At the PET-OMat-S (machine-learned potential) level, the (010) surface of La6PtSe5 [C2/m] (12.8 Å film) shows a surface energy of 0.72 J/m².
According to r2SCAN+rVV10, MoFe4Pt [F-43m] (remark: doubtful) has a D(E) averaged from about 0.4 eV below to about 0.4 eV above EF of 0.665 states/eV per atom, a near-EF spin polarization of -24.93 % and a maximum local spin moment of 2.577 μ_B.
At the MACE-MPA-0 (machine-learned potential) level, Vac_Se (q = 0) (site 5 of 7) in Cd4Zn4Se7Te [P3m1, no. 156] (48-atom simulation cell, with respect to the elemental phases) shows a formation enthalpy of 2.89 eV.
At the HSE level, the (101) facet of BaMgAsH [P4/nmm, no. 129] (d_slab = 11.9 Å) shows an ionization potential (IP) of 5.03 eV.
According to PET-OMat-S (machine-learned potential), Pb substituting for In in InGa5Sb6 [P1] (1 in 4) has a substitutional energy of 0.76 eV.
According to GGA-PBEsol, NdTeCl [P4/nmm, no. 129] has a D(E) averaged from about 0.2 eV below to about 0.2 eV above EF of 1.604 states/eV per atom, a near-EF spin polarization of 91.90 % and a maximum local spin moment of 2.977 μ_B.
According to r²SCAN, the (100) surface of Y2Co2Ga [Cmmm] (7.4 Å film) has a D(E) averaged from about 0.2 eV below to about 0.2 eV above EF of 0.654 states/eV per atom, a near-EF spin polarization of -14.38 % and a maximum local spin moment of 1.806 μ_B.
At the r²SCAN level, C_N in Ba2NH [R3m, no. 160] (1/7 substitution) shows a lattice parameter a of 3.973 Å, a lattice parameter c of 21.01 Å, a mean distance between the dopant and its 6 nearest neighbours of 2.828 Å and a relative change in volume per atom of 1.560 %.
At the HSE level, the (100) facet of Ca2CdAsSb [Cmc21, no. 36] (d_slab = 8.8 Å) shows an ionization potential (IP) of 3.94 eV.
At the r²SCAN level, the (100) facet of CaAg2Ge2 [I4/mmm, no. 139] (d_slab = 8.6 Å) shows a calculated Eg of 0.00 eV.
At the AM05 level, K2HfZrO6 [Cm, no. 8] (remark: doubtful: it includes the strain energy of another functional's geometry) shows a heat of formation of -2.50 eV/atom.
According to r²SCAN, the (110) facet of IrIn3 [Pnma, no. 62] (d_slab = 13.9 Å) has a D(E) averaged from about 0.2 eV below to about 0.2 eV above EF of 0.367 states/eV per atom.
At the r2SCAN-L level, BaNiGa2 [R-3m] shows a D(E) averaged from about 0.2 eV below to about 0.2 eV above EF of 0.783 states/eV per atom and a mean Fermi velocity ⟨vF⟩ of 4.182 10⁵ m/s.
At the GGA-PBEsol level, the (010) facet of ordered In0.5Ga0.5As [Pmc21, no. 26] (d_slab = 14.4 Å) shows an ionization potential (IP) of 4.76 eV.
At the GGA-PBEsol level, Zn substituting for Ti in A15 Ti3Ir [Pm-3n] (16.7% Zn) shows a D(E) averaged from about 0.4 eV below to about 0.4 eV above EF of 1.055 states/eV per atom.
According to r²SCAN, Ga_Pt in NbPt2 [Immm, no. 71] (1/18 substitution) has a D(E) averaged from about 0.4 eV below to about 0.4 eV above EF of 0.504 states/eV per atom.
According to vdW-DF-cx, the (001) facet of Ru4Ni [Immm, no. 71] (d_slab = 6.5 Å) has a D(E) averaged from about 0.2 eV below to about 0.2 eV above EF of 1.254 states/eV per atom.
At the GGA-PBEsol level, the (100) facet of CsO2Cl [Cmcm, no. 63] (d_slab = 12.9 Å) shows a surface energy of 0.19 J/m².
At the HSE level, Cs2AuP [Cmcm] shows a B0 of 17 GPa.
According to GGA-PBEsol, Cl_Se (next to 2 Pt and 1 Ta) in a sheet of TaPtS2Se2 (dopant: Cl, 6.25%) has a WF of 4.85 eV.
According to TM, Ga_Ti (q = 0) in Ga2Ti2O7 [P21/c, no. 14] (44-atom simulation cell, with respect to the elemental phases) (remark: doubtful: it includes the strain energy of another functional's geometry) has a formation enthalpy of 5.39 eV.
According to r2SCAN+SOC, TaRh2 [I41/amd] has a heat of formation of -0.63 eV/atom.
At the MACE-MPA-0 (machine-learned potential) level, YCoSb2 [P4/nmm, no. 129] shows a wavenumber of the lowest-lying optical phonon at the Brillouin zone centre (negative if imaginary) of 54.43 1/cm.
At the HSE level, the (110) surface of MgZrPdZn [F-43m] (4.6 Å film) shows a D(E) averaged from about 0.2 eV below to about 0.2 eV above EF of 0.344 states/eV per atom.